Formula; Symmetry; Functional; Mean atomic volume [A^3/atom]
InCu2Sb; Pmc2_1, orthorhombic; DFT-PBEsol; 18